Relaxed structures from a DFT study of cyclo[C(O)CH2CH2CHCHCH2CH2CH] adsorbed on Pt(111)

They can include metastable forms and reference structures, such as a clean host or a free molecule. Learned potentials proposed many of the starting structures, and made any amorphous part.

A slab (C8H11OPt76), relaxed in rev-vdW-DF2 with the first 38 atoms held:
96
Lattice="12.1874 0 0 -6.0937 10.5546 0 0 0 25" pbc="T T F"
Pt 0 0 6
Pt 4.811 0.555 6
Pt 9.622 1.111 6
Pt 2.245 1.667 6
Pt 7.056 2.222 6
Pt -0.321 2.777 6
Pt 4.49 3.333 6
Pt 9.301 3.889 6
Pt 1.924 4.444 6
Pt 6.735 5 6
Pt -0.641 5.555 6
Pt 4.169 6.111 6
Pt -3.207 6.666 6
Pt 1.604 7.222 6
Pt 6.414 7.777 6
Pt -0.962 8.333 6
Pt 3.849 8.888 6
Pt -3.528 9.444 6
Pt 1.283 9.999 6
Pt 3.207 0.37 8.283
Pt 8.018 0.926 8.283
Pt 0.641 1.481 8.283
Pt 5.452 2.037 8.283
Pt 10.263 2.592 8.283
Pt 2.886 3.148 8.283
Pt 7.697 3.703 8.283
Pt 0.321 4.259 8.283
Pt 5.132 4.814 8.283
Pt -2.245 5.37 8.283
Pt 2.566 5.925 8.283
Pt 7.377 6.481 8.283
Pt 0 7.036 8.283
Pt 4.811 7.592 8.283
Pt -2.566 8.147 8.283
Pt 2.245 8.703 8.283
Pt -5.132 9.258 8.283
Pt -0.321 9.814 8.283
Pt 4.49 10.369 8.283
Pt 1.609 0.184 10.522
Pt 6.432 0.75 10.539
Pt 3.853 1.852 10.528
Pt 6.101 3.512 10.532
Pt 3.512 4.62 10.528
Pt 5.773 6.282 10.53
Pt 3.192 7.393 10.528
Pt -4.172 7.957 10.513
Pt 0.647 8.514 10.533
Pt 5.446 9.064 10.525
Pt -1.915 9.623 10.53
Pt 11.226 1.305 10.566
Pt 8.699 2.433 10.639
Pt 1.255 2.959 10.567
Pt -1.279 4.064 10.619
Pt 8.357 5.154 10.553
Pt 0.924 5.725 10.59
Pt -1.589 6.824 10.555
Pt 2.898 10.209 10.556
Pt 4.825 0.56 12.826
Pt 2.273 1.655 12.806
Pt 7.05 2.239 12.838
Pt 4.497 3.335 12.83
Pt 1.951 4.438 12.829
Pt 6.725 4.998 12.821
Pt 4.166 6.101 12.828
Pt -3.245 6.728 12.761
Pt 1.6 7.215 12.839
Pt 6.4 7.767 12.824
Pt -0.959 8.342 12.818
Pt 3.852 8.843 12.816
Pt -3.513 9.452 12.822
Pt 1.271 9.986 12.82
Pt -6.058 10.507 12.793
Pt 9.631 1.068 12.89
Pt -0.33 2.757 12.964
Pt -0.635 5.545 13.025
Pt 9.305 3.972 13.086
H 8.87 5.664 14.946
O 9.727 1.201 15.005
H 0.185 1.445 15.031
C -0.367 2.413 15.041
C -2.601 4.824 15.035
C -1.214 5.417 15.058
H -1.298 6.503 15.246
H 1.409 3.54 15.29
C 10.475 2.072 15.531
C 0.438 3.454 15.808
H 8.069 3.572 15.871
C -0.145 4.872 15.991
H 0.697 5.582 15.97
C 9.049 3.964 16.183
C 9.896 2.776 16.712
H 0.683 3.045 16.808
H 8.86 4.644 17.035
H -0.571 4.963 17.011
H 9.23 2.084 17.246
H -1.509 3.121 17.399

A slab (C8H11OPt76), relaxed in rev-vdW-DF2 with the first 38 atoms held:
96
Lattice="12.1874 0 0 -6.0937 10.5546 0 0 0 25" pbc="T T F"
Pt 0 0 6
Pt 4.811 0.555 6
Pt 9.622 1.111 6
Pt 2.245 1.667 6
Pt 7.056 2.222 6
Pt -0.321 2.777 6
Pt 4.49 3.333 6
Pt 9.301 3.889 6
Pt 1.924 4.444 6
Pt 6.735 5 6
Pt -0.641 5.555 6
Pt 4.169 6.111 6
Pt -3.207 6.666 6
Pt 1.604 7.222 6
Pt 6.414 7.777 6
Pt -0.962 8.333 6
Pt 3.849 8.888 6
Pt -3.528 9.444 6
Pt 1.283 9.999 6
Pt 3.207 0.37 8.283
Pt 8.018 0.926 8.283
Pt 0.641 1.481 8.283
Pt 5.452 2.037 8.283
Pt 10.263 2.592 8.283
Pt 2.886 3.148 8.283
Pt 7.697 3.703 8.283
Pt 0.321 4.259 8.283
Pt 5.132 4.814 8.283
Pt -2.245 5.37 8.283
Pt 2.566 5.925 8.283
Pt 7.377 6.481 8.283
Pt 0 7.036 8.283
Pt 4.811 7.592 8.283
Pt -2.566 8.147 8.283
Pt 2.245 8.703 8.283
Pt -5.132 9.258 8.283
Pt -0.321 9.814 8.283
Pt 4.49 10.369 8.283
Pt 1.614 0.159 10.533
Pt 6.431 0.753 10.533
Pt 11.24 1.282 10.519
Pt 3.857 1.85 10.534
Pt 1.29 2.96 10.54
Pt 6.103 3.52 10.525
Pt 5.787 6.287 10.527
Pt 3.227 7.407 10.52
Pt 0.645 8.526 10.523
Pt 5.48 9.052 10.535
Pt -1.923 9.632 10.526
Pt 2.901 10.193 10.532
Pt 8.697 2.446 10.574
Pt -1.274 4.102 10.609
Pt 3.501 4.625 10.593
Pt 8.367 5.187 10.573
Pt 0.96 5.732 10.558
Pt -1.601 6.84 10.595
Pt -4.125 7.915 10.595
Pt 4.838 0.565 12.834
Pt 9.646 1.112 12.828
Pt 2.28 1.631 12.809
Pt 7.086 2.229 12.825
Pt -0.315 2.724 12.778
Pt 4.534 3.32 12.831
Pt 6.735 4.995 12.799
Pt 4.217 6.132 12.832
Pt 1.687 7.276 12.766
Pt 6.451 7.776 12.843
Pt -0.952 8.394 12.793
Pt 3.89 8.905 12.829
Pt -3.507 9.431 12.85
Pt 1.319 10.033 12.826
Pt -6.063 10.537 12.833
Pt 1.968 4.415 12.918
Pt -0.597 5.625 12.948
Pt 9.344 3.906 13.004
Pt -3.186 6.628 13.09
H 0.996 6.567 14.783
C 0.002 6.076 14.932
O 1.309 4.09 15.015
C 9.196 4.395 15.055
C -3.179 5.891 15.101
H -0.86 7.99 15.132
H 8.21 3.92 15.194
H 7.946 6.101 15.304
C 0.274 4.722 15.391
H 10.291 2.616 15.485
C -0.87 7.041 15.713
C -2.026 3.605 15.954
C -2.331 6.718 16.051
H -2.843 7.682 16.203
C -0.625 4.091 16.415
H -0.338 7.286 16.655
H -0.098 3.218 16.826
H 9.604 3.408 16.891
H -2.38 6.203 17.031
H -0.743 4.824 17.23

A slab (C8H11OPt76), relaxed in rev-vdW-DF2 with the first 38 atoms held:
96
Lattice="12.1874 0 0 -6.0937 10.5546 0 0 0 25" pbc="T T F"
Pt 0 0 6
Pt 4.811 0.555 6
Pt 9.622 1.111 6
Pt 2.245 1.667 6
Pt 7.056 2.222 6
Pt -0.321 2.777 6
Pt 4.49 3.333 6
Pt 9.301 3.889 6
Pt 1.924 4.444 6
Pt 6.735 5 6
Pt -0.641 5.555 6
Pt 4.169 6.111 6
Pt -3.207 6.666 6
Pt 1.604 7.222 6
Pt 6.414 7.777 6
Pt -0.962 8.333 6
Pt 3.849 8.888 6
Pt -3.528 9.444 6
Pt 1.283 9.999 6
Pt 3.207 0.37 8.283
Pt 8.018 0.926 8.283
Pt 0.641 1.481 8.283
Pt 5.452 2.037 8.283
Pt 10.263 2.592 8.283
Pt 2.886 3.148 8.283
Pt 7.697 3.703 8.283
Pt 0.321 4.259 8.283
Pt 5.132 4.814 8.283
Pt -2.245 5.37 8.283
Pt 2.566 5.925 8.283
Pt 7.377 6.481 8.283
Pt 0 7.036 8.283
Pt 4.811 7.592 8.283
Pt -2.566 8.147 8.283
Pt 2.245 8.703 8.283
Pt -5.132 9.258 8.283
Pt -0.321 9.814 8.283
Pt 4.49 10.369 8.283
Pt 6.428 0.728 10.533
Pt 3.851 1.833 10.528
Pt 8.671 2.396 10.529
Pt 1.278 2.952 10.531
Pt 6.105 3.509 10.521
Pt -1.283 4.055 10.536
Pt 3.534 4.611 10.532
Pt 0.96 5.725 10.533
Pt 3.22 7.392 10.524
Pt 0.655 8.5 10.528
Pt -1.915 9.62 10.512
Pt 2.902 10.167 10.527
Pt 1.567 0.176 10.585
Pt 11.242 1.257 10.587
Pt 8.354 5.195 10.579
Pt 5.78 6.306 10.56
Pt -1.62 6.84 10.565
Pt -4.182 7.946 10.566
Pt 5.49 9.08 10.649
Pt 4.845 0.542 12.831
Pt 9.616 1.09 12.814
Pt 2.289 1.681 12.801
Pt 7.065 2.194 12.834
Pt -0.308 2.764 12.824
Pt 4.509 3.308 12.829
Pt 9.322 3.835 12.839
Pt 1.93 4.418 12.833
Pt 6.729 4.923 12.81
Pt -0.619 5.527 12.832
Pt 4.144 6.065 12.817
Pt 1.599 7.188 12.832
Pt -0.918 8.323 12.809
Pt 3.808 8.847 12.797
Pt -3.455 9.449 12.752
Pt 1.292 9.981 12.831
Pt -3.196 6.626 12.917
Pt 6.391 7.722 12.97
Pt -6.037 10.493 13.181
H 6.554 6.221 14.998
O -3.27 7.206 15.015
C 6.526 7.333 15.038
H 3.818 9.108 15.191
H -3.311 10.355 15.2
C 0.698 0.303 15.293
H 10.818 0.693 15.252
H 0.794 1.395 15.259
C 5.445 10.417 15.269
C -4.322 7.753 15.456
H 4.527 7.067 15.681
C 4.747 9.184 15.796
C 5.35 7.768 15.899
C -4.152 10.255 15.911
C -4.146 8.828 16.492
H 2.197 0.379 16.748
H 4.379 9.47 16.802
H 5.627 7.57 16.951
H -3.163 8.673 16.96
H -4.92 8.742 17.269

A slab (C8H11OPt76), relaxed in rev-vdW-DF2 with the first 38 atoms held:
96
Lattice="12.1874 0 0 -6.0937 10.5546 0 0 0 25" pbc="T T F"
Pt 0 0 6
Pt 4.811 0.555 6
Pt 9.622 1.111 6
Pt 2.245 1.667 6
Pt 7.056 2.222 6
Pt -0.321 2.777 6
Pt 4.49 3.333 6
Pt 9.301 3.889 6
Pt 1.924 4.444 6
Pt 6.735 5 6
Pt -0.641 5.555 6
Pt 4.169 6.111 6
Pt -3.207 6.666 6
Pt 1.604 7.222 6
Pt 6.414 7.777 6
Pt -0.962 8.333 6
Pt 3.849 8.888 6
Pt -3.528 9.444 6
Pt 1.283 9.999 6
Pt 3.207 0.37 8.283
Pt 8.018 0.926 8.283
Pt 0.641 1.481 8.283
Pt 5.452 2.037 8.283
Pt 10.263 2.592 8.283
Pt 2.886 3.148 8.283
Pt 7.697 3.703 8.283
Pt 0.321 4.259 8.283
Pt 5.132 4.814 8.283
Pt -2.245 5.37 8.283
Pt 2.566 5.925 8.283
Pt 7.377 6.481 8.283
Pt 0 7.036 8.283
Pt 4.811 7.592 8.283
Pt -2.566 8.147 8.283
Pt 2.245 8.703 8.283
Pt -5.132 9.258 8.283
Pt -0.321 9.814 8.283
Pt 4.49 10.369 8.283
Pt 1.609 0.175 10.524
Pt 11.212 1.286 10.531
Pt 3.858 1.85 10.51
Pt 3.53 4.627 10.519
Pt 0.963 5.765 10.539
Pt 5.788 6.273 10.53
Pt -1.59 6.854 10.54
Pt 3.211 7.411 10.536
Pt -4.161 7.935 10.534
Pt 5.451 9.054 10.527
Pt -1.915 9.613 10.522
Pt 6.443 0.734 10.558
Pt 8.662 2.411 10.58
Pt 1.253 2.972 10.56
Pt 6.122 3.494 10.56
Pt -1.29 4.064 10.602
Pt 8.371 5.149 10.589
Pt 0.675 8.569 10.601
Pt 2.888 10.205 10.604
Pt 4.788 0.529 12.767
Pt 2.288 1.66 12.796
Pt 4.486 3.354 12.801
Pt 1.955 4.481 12.82
Pt 6.725 5.017 12.837
Pt -0.622 5.586 12.829
Pt 4.181 6.121 12.827
Pt -3.192 6.659 12.845
Pt 6.435 7.762 12.829
Pt -0.932 8.337 12.843
Pt 3.873 8.885 12.835
Pt -3.505 9.42 12.819
Pt -6.057 10.497 12.781
Pt 9.647 1.155 12.902
Pt 7.013 2.204 12.94
Pt -0.234 2.763 12.859
Pt 1.63 7.253 12.852
Pt 9.246 3.889 13.028
Pt 1.346 10.05 13.108
O -0.614 2.033 14.752
C 10.23 1.877 14.874
H 5.627 1.532 14.968
C 6.726 1.655 14.952
C 9.549 3.224 15.01
C 7.343 0.297 15.1
H -1.833 3.935 15.267
H 0.47 10.132 15.411
H 4.472 10.421 15.384
H 6.395 3.658 15.511
C 9.942 0.682 15.785
C 7.036 2.831 15.861
C 8.522 0.139 16.05
C 8.46 3.374 16.056
H 2.548 9.616 16.248
H 8.367 4.45 16.272
H 10.395 0.941 16.763
H 6.639 2.566 16.864
H 8.155 0.57 17.003
H 8.892 2.93 16.975

A slab (C8H11OPt76), relaxed in rev-vdW-DF2 with the first 38 atoms held:
96
Lattice="12.1874 0 0 -6.0937 10.5546 0 0 0 25" pbc="T T F"
Pt 0 0 6
Pt 4.811 0.555 6
Pt 9.622 1.111 6
Pt 2.245 1.667 6
Pt 7.056 2.222 6
Pt -0.321 2.777 6
Pt 4.49 3.333 6
Pt 9.301 3.889 6
Pt 1.924 4.444 6
Pt 6.735 5 6
Pt -0.641 5.555 6
Pt 4.169 6.111 6
Pt -3.207 6.666 6
Pt 1.604 7.222 6
Pt 6.414 7.777 6
Pt -0.962 8.333 6
Pt 3.849 8.888 6
Pt -3.528 9.444 6
Pt 1.283 9.999 6
Pt 3.207 0.37 8.283
Pt 8.018 0.926 8.283
Pt 0.641 1.481 8.283
Pt 5.452 2.037 8.283
Pt 10.263 2.592 8.283
Pt 2.886 3.148 8.283
Pt 7.697 3.703 8.283
Pt 0.321 4.259 8.283
Pt 5.132 4.814 8.283
Pt -2.245 5.37 8.283
Pt 2.566 5.925 8.283
Pt 7.377 6.481 8.283
Pt 0 7.036 8.283
Pt 4.811 7.592 8.283
Pt -2.566 8.147 8.283
Pt 2.245 8.703 8.283
Pt -5.132 9.258 8.283
Pt -0.321 9.814 8.283
Pt 4.49 10.369 8.283
Pt 6.434 0.74 10.536
Pt 3.863 1.844 10.518
Pt 6.11 3.514 10.533
Pt 3.532 4.621 10.525
Pt 5.783 6.286 10.529
Pt 3.202 7.388 10.53
Pt -4.164 7.95 10.52
Pt 0.643 8.507 10.537
Pt -1.918 9.616 10.529
Pt 2.891 10.177 10.52
Pt 1.587 0.173 10.566
Pt 11.24 1.312 10.574
Pt 8.684 2.438 10.567
Pt 1.276 2.963 10.554
Pt -1.265 4.051 10.623
Pt 8.37 5.16 10.564
Pt 0.928 5.728 10.585
Pt -1.586 6.818 10.561
Pt 5.46 9.085 10.565
Pt 4.842 0.545 12.826
Pt 9.566 1.072 12.767
Pt 2.34 1.656 12.774
Pt 7.063 2.223 12.837
Pt 4.536 3.333 12.831
Pt 1.99 4.468 12.801
Pt 6.751 4.99 12.827
Pt 4.191 6.113 12.828
Pt -3.221 6.693 12.789
Pt 1.601 7.213 12.841
Pt 6.426 7.75 12.825
Pt -0.946 8.323 12.833
Pt 3.836 8.854 12.816
Pt -3.491 9.427 12.824
Pt 1.273 9.975 12.833
Pt 6.1 10.528 12.902
Pt -0.254 2.779 12.987
Pt 9.327 3.868 13.034
Pt -0.659 5.532 13.037
H 1.365 1.975 14.897
O 11.782 0.352 14.977
C 0.427 2.557 15.016
C -1.292 5.283 15.049
C -2.5 4.374 15.055
H 9.498 1.278 15.175
C -0.631 1.597 15.248
H 1.68 4.207 15.238
H 8.793 5.004 15.197
H -1.632 6.32 15.215
C 10.191 1.845 15.837
C 0.792 3.813 15.779
C -0.159 4.994 16.012
C 9.61 3.24 16.08
H 0.467 5.899 16.076
H 8.539 3.068 16.275
H 10.171 1.282 16.79
H 1.188 3.483 16.759
H 10.019 3.641 17.026
H -0.625 4.892 17.012
